| formula | space group | case | method | density of states within about 0.2 eV of the Fermi level [states/eV per atom] |
|---|---|---|---|---|
| hexagonal Co1 Ir1 Ta1 | P6₃/mmc | (101̄0) surface, film 3.7 angstroms in thickness | N12 | 0.915 |